crystal & symmetry & case & theory & result \\
\hline
V2B & I4/m & (121) surface & r2SCAN & surface energy 3.6 J/m² \\
BiSb3Te6 & R3m & temperature: 600, bands: hse06, carriers: electrons, doping: 19 & perturbation theory (r²SCAN) & electronic permittivity, as AMSET was given it 33.3 \\